Computed values

According to r²SCAN, L12 Al3Zr(111) with 16.4 O atoms per nm², deposited at random and annealed (mean of 2 samples, 116 Å² surface cell) has a mean Al-O bond length between added atoms and substrate of 1.80 Å and a mean Zr-O bond length between added atoms and substrate of 2.13 Å.